First-principles data

r2SCAN predicts that an O atom (bonded to 1 In, 1 Ga and 1 Zn at 1.84 to 2.04 Å) in amorphous InGaZnO4 generated with a cooling rate of 270 K/ps (quenched structure 1, no defects) (remark: such values missed their lab check; a learned potential made the glass) has a ¹⁷O C_Q of 5.79 MHz and an EFG asymmetry parameter η of 0.24.